Computed values

HSE06 (relaxed in HSE06) gives Cl at an interstitial site in low-density amorphous InGaZnO4, ρ = 5.53 g cm⁻³ (position occupied in the -1 charge state by chloride, with Zn–Cl bond distances of 2.27 and 2.49 Å, ε_F at the CBM, Cl chemical potential taken from ½Cl2) (remark: a learned potential made the glass; not checked against measurements; one site in one model; the glass itself moved as HSE06 relaxed it) a ΔE_f (charge -1) of -1.44 eV. r2SCAN+rVV10//rev-vdW-DF2 gives the cyclo[CCHCH2CHCHCHCHCH] ring adsorbed on Si-terminated IrSi(011) (b < a < c setting) (remark: the same calculation in rev-vdW-DF2 missed its lab check) an energy of formation from CH4(g) and H2(g) of 9.16 eV. optB88-vdW//rev-vdW-DF2 predicts that CH3C adsorbed on Rh(111) (remark: the same calculation in rev-vdW-DF2 missed its lab check) has an energy of formation from CH4(g) and H2(g) of 0.88 eV. optB88-vdW//rev-vdW-DF2 predicts that surface-bound SiN(CH3)2 on silicon-terminated Mo3Si(110) (remark: the same calculation in rev-vdW-DF2 missed its lab check) has a formation energy ΔE_f with respect to gaseous CH4, NH3, SiH4 and H2 of 0.61 eV. optB88-vdW//rev-vdW-DF2 gives c-CH2CH2CH2CH2CH2CH/Ni(111) (remark: the same calculation in rev-vdW-DF2 missed its lab check) an energy of formation from CH4(g) and H2(g) of 3.92 eV. optB88-vdW//rev-vdW-DF2 gives CN adsorbed on Mo(110) precovered with 10.7 O per nm² (1.12 nm² cell) (remark: the same calculation in rev-vdW-DF2 missed its lab check on clean surfaces; the layer has a lower arrangement that the search missed) a formation energy (gas-phase references: CH4, NH3, H2) of 1.29 eV and a shift in adsorption energy vs. the clean surface (positive if weaker) of 0.86 eV. rev-vdW-DF2 predicts that Al(N(CH3)2)Cl adsorbed on Al-terminated θ-CuAl2(001) (remark: this method missed its lab check) has a formation energy relative to Al(s), CH4(g), NH3(g), HCl(g) and H2(g) of -1.18 eV. HISS predicts that extra H atom at an interstitial site near the amorphous Al2O3/amorphous InGaZnO4 interface (amorphous Al2O3 layer, 5.2 Å away from interface 2, bonded to 1 oxygen when the charge is +1 and to 3 aluminum when it is -1, Fermi level at the top of the valence band of amorphous InGaZnO4, with respect to H2 molecules) (remark: one site in one model; not checked against measurements) has a ΔE_f, charge state +1 of -3.77 eV and a ΔE_f, charge state 0 of 2.55 eV. HSE06 (relaxed in HSE06) predicts that one absorbed water molecule (undissociated or split into a hydroxyl pair) in an amorphous oxide with cation ratio In:Ga:Zn = 5:1:3 (at a site beside a void where it rests at charge 0 as two hydroxyls, with O bonded to Zn at 1.93 Å, In at 2.14 Å, and O bonded to In at 2.18 Å, Zn at 2.22 Å, In at 2.25 Å, Fermi level at the conduction band minimum, against water vapour) (remark: a learned potential made the glass; not checked against measurements, and a related check on crystals missed; without dispersion; one site in one model) has a ΔE_f (charge 0) of -0.51 eV. HISS gives oxygen vacancy near the a-Al2O3/a-InGaZn4O7 interface (0.7 Å deep in a-Al2O3 from interface 1, bonded to 2 Al and 1 Zn, for E_F at the valence band edge of a-InGaZn4O7 and O2 molecules as the reservoir) (remark: one site in one model; includes a wider rearrangement of the stack; not checked against measurements) a ΔE_f, charge state +1 of 2.93 eV and a ΔE_f, charge state 0 of 6.03 eV. rev-vdW-DF2 gives N atom adsorbed on the Al/Ir-terminated (110) surface of IrAl (remark: this method missed its lab check) an energy of formation from NH3(g) and H2(g) of 0.91 eV. r2SCAN+rVV10//rev-vdW-DF2 gives chain-C6 adsorbed on Ru(0001) (chain-C6: a chain of bare carbon atoms) (remark: the same calculation in rev-vdW-DF2 missed its lab check) an energy of formation from CH4(g) and H2(g) of 9.84 eV. RPBE//rev-vdW-DF2 predicts that Ir(cyclo[C(CHCH3)CHCHCHCH])(cod) adsorbed on Ir(211) (cod: 1,5-cyclooctadiene) (remark: the same calculation in rev-vdW-DF2 missed its lab check) has a formation energy, ΔE_form, using solid Ir, CH4 gas and H2 gas as references of 16.45 eV. DD-PBE0 predicts that self-trapped holes (a peroxide at charge +2) in amorphous In-Zn oxide (In:Zn = 1:2) (on atoms within a few Å of an O site at the top of the valence band, originally bonded to Zn at 1.89 Å, Zn at 2.00 Å, In at 2.17 Å, In at 2.51 Å, Fermi level at the conduction band minimum, against the perfect film) (remark: a learned potential made the glass; not checked against measurements, and a related check on crystals missed; a single hole may be bound too weakly; one site in one model) has a ΔE_f (charge +1) of 2.01 eV. rev-vdW-DF2 gives Ti(HCl)(NH)Cl3 adsorbed on the N/Ti-terminated TiN(100) surface (remark: this method missed its lab check) a formation energy (reference phases: Ti(s), HCl(g), NH3(g), H2(g)) of -7.68 eV. HSE06 (relaxed in HSE06) gives one Cl atom replacing one O atom in amorphous In-Zn oxide (In:Zn atomic ratio 2:1) (E_F = E_C, relative to ½Cl2 and ½O2, O site bonded in the pristine host to In at 2.11, 2.14 and 2.16 Å and Zn at 2.39 Å) (remark: a learned potential made the glass; not checked against measurements; one site in one model) a ΔE_f (charge +1) of 1.20 eV. DD-PBE0 predicts that one F atom replacing one O atom in amorphous In-Ga-Zn oxide (In:Ga:Zn atomic ratio 4:2:3) (on the oxygen site formerly bound to gallium at 1.88 Å, zinc at 2.05 and 2.06 Å and indium at 2.41 Å, Fermi energy at the conduction band edge, with respect to ½F2 and ½O2) (remark: a learned potential made the glass; not checked against measurements; one site in one model) has a ΔE_f (charge +1) of -0.06 eV and a ΔE_f (charge -1) of 0.43 eV. optB88-vdW//rev-vdW-DF2 predicts that ring-C6 adsorbed on Al/Rh-terminated RhAl(110) (ring-C6: a ring of bare carbon atoms) (remark: the same calculation in rev-vdW-DF2 missed its lab check) has an energy of formation from CH4(g) and H2(g) of 12.82 eV. HSE06 (relaxed in HSE06) predicts that one F atom replacing one O atom in amorphous In-Ga-Zn oxide (In:Ga:Zn atomic ratio 1:4:1) (O site, d(O–Ga) = 1.81, 1.87 Å and d(O–Zn) = 1.94 Å in the pristine structure, E_F = E_CBM, chemical potentials from ½F2 and ½O2) (remark: a learned potential made the glass; not checked against measurements; one site in one model) has a ΔE_f (charge +1) of -0.09 eV and a ΔE_f (charge -1) of 0.89 eV. RPBE//rev-vdW-DF2 predicts that Ni(PF3)3 on Ni/Si-terminated NiSi(111) in the presence of preadsorbed silicon (13.0 × 10¹⁴ atoms/cm²) (simulation cell of 1.54 nm² in the surface plane) (remark: the same calculation in rev-vdW-DF2 missed its lab check on clean surfaces; the search may have missed a lower arrangement of the layer) has a formation energy (reference phases: Ni(s), HF(g), PH3(g), H2(g)) of -4.25 eV and a shift in adsorption energy vs. the clean surface (positive if weaker) of 0.16 eV. HISS predicts that one N atom replacing one O atom in amorphous In-Ga-Zn oxide (In:Ga:Zn atomic ratio 2:1:2) (on the oxygen site formerly bound to gallium at 1.94 Å, zinc at 1.98 and 1.99 Å and indium at 2.22 Å, Fermi energy at the conduction band edge, with respect to ½N2 and ½O2) (remark: a learned potential made the glass; not checked against measurements, and a related check on crystals missed; a single hole may be bound too weakly; one site in one model; includes a lasting rearrangement of the glass) has a ΔE_f (charge 0) of 5.09 eV. optB88-vdW//rev-vdW-DF2 gives SiBrCl2* on Si-terminated TiSi2(021) (C49 phase, cell with a < c < b) (remark: the same calculation in rev-vdW-DF2 missed its lab check; some starts fell apart, so it may be short-lived) a formation energy ΔE_f with respect to gaseous HCl, SiH4, HBr and H2 of -3.35 eV. RPBE//rev-vdW-DF2 gives Mo(NH2)(OH) adsorbed on the Mo/N-terminated (001) surface of β-Mo2N (remark: the same calculation in rev-vdW-DF2 missed its lab check; the program warned about an electronic state) a formation energy (reference phases: Mo(s), NH3(g), H2O(g), H2(g)) of -0.56 eV. optB88-vdW//rev-vdW-DF2 gives TiCp adsorbed on Al-terminated γ-TiAl(110) (remark: the same calculation in rev-vdW-DF2 missed its lab check) a formation energy, ΔE_form, using solid Ti, CH4 gas and H2 gas as references of 3.73 eV.